Computed values

Task: estimate the r2SCAN+rVV10 result for aniline adsorbed on hexagonal La2O3(0001) surface with a hydroxyl density of 10.0 OH/nm² (simulation cell cross-section 1.20 nm²) (remark: includes a rearrangement of the surface; the slab has a lower form; the surface has many forms, and lower ones may exist).
Answer: d(N_ads–La_surf), shortest 2.86 Å, d(H_ads–O_surf), shortest 1.85 Å and Q_Bader(adsorbate) -0.01 e